Simulation summary

## TaNbSe2Te2 in P-6m2, point defect As(Se), 1-in-8 replacement
PBE+D3(BJ) results
density of states within about 0.4 eV of the Fermi energy: 0.699 states/eV per atom

## Sc4YN5 in C2/m, neutral N vacancy (next to 4 Sc and 2 Y), 50-atom cell
r²SCAN+D3(BJ) results
calculated width of the largest electronic gap close to E_F: 0.672 eV
calculated HOMO-LUMO gap: 0.000 eV

## BiSeCl in Pnma
PBE results
remark: doubtful: this method may have relaxed the cell to another structure than the given one
atomic volume: 34.8 Å3/atom

## W3Mo4 in R3m, point defect Cr(W) (next to 4 Mo and 4 W), 1-in-12 replacement
rVV10 results
remark: doubtful: it includes the strain energy of another functional's geometry
substitution energy: 0.32 eV

## Ta2NbCN2 in Amm2, (010) slab, 13.7 Å thick film
r2SCAN results
density of states within about 0.2 eV of the Fermi energy: 0.338 states/eV per atom

## InGa4AlN6 in Cm, neutral Ga vacancy (site 2 of 4), 36-atom cell
LDA results
mean outward NN displacement Δr around the defect: 0.178 Å
maximum host-atom displacement: 0.217 Å

## AlSb, (110) slab, 13.2 Å thick film
PBEsol+D3 results
remark: doubtful: it includes the strain energy of another functional's geometry
surface energy per unit area: 0.77 J/m2

## hexagonal close-packed Na
r²SCAN+D3(BJ) results
calculated VBM–CBM gap: 0.00 eV
experiment: Na (bcc, Im-3m): band gap = 0 eV (a metal, no gap)